Within r2SCAN+rVV10, a Si atom (in C6H15O3Si; bonded to 3 O, and to O of the surface) of reacted Si(OEt)4 (split into C6H15O3Si (on O and Zn) and C2H5O (on Zn)) on clean surface of InGaZnO4 in the amorphous phase (surface concentration Γ = 0.86 nm⁻²) (remark: one small patch, and a learned potential made the glass; other products may be lower) is found to have a distance from Si to its nearest bonded O neighbour of 1.61 Å, a longest Si–O bond length of 1.65 Å, a Si–O bond length to the surface of 1.61 Å and a height h above the top non-H atom of the adsorbate-free slab of -0.3 Å.
Cu on Si's site in α-quartz SiO2 (P3221) (charge 0, spin 3/2, about C2 symmetry, nucleus: Cu with 4 O at 1.78 to 1.79 Å, part of the defect and with the most spin) was studied in PBEsol on HSE06 geometries, where its N↑ − N↓ in the atom's Voronoi cell equals 1.084 electrons.